Computed values

According to r2SCAN+rVV10//rev-vdW-DF2, CH3Br adsorbed on the Mo(110) surface (remark: the same calculation in rev-vdW-DF2 missed its lab check) has an E_ad (negative = bound) of -1.03 eV and an energy of formation from CH4(g), HBr(g) and H2(g) of -0.18 eV. According to ωB97M-V//r2SCAN+rVV10, AlMe2Cl adsorbed on α-quartz SiO2(10-10) with 7.6 vicinal silanols per nm² (non-dissociative adsorption, θ = 0.76 nm⁻²) (remark: the same calculation in r2SCAN+rVV10 missed its lab check; counts from the monomer, though the vapour can be largely dimers) has an energy of adsorption, negative when adsorption is favorable of -1.38 eV. At the rev-vdW-DF2 level, cyclo[C(CH2CH3)CH2CH2CH2CH2CH]* on Ru(10-11) (remark: this method missed its lab check) shows an E_ad (negative = bound) of -1.63 eV and a formation energy with CH4(g) and H2(g) as reference states of 4.70 eV. According to rev-vdW-DF2//r2SCAN+rVV10, CF3COOH on an initially clean (111) surface of Cu2O (non-dissociative adsorption, θ = 0.81 nm⁻²) (remark: not checked against measurements; at best metastable, as a reacted form is lower in r2SCAN+rVV10) has an energy of adsorption, negative when adsorption is favorable of -0.69 eV.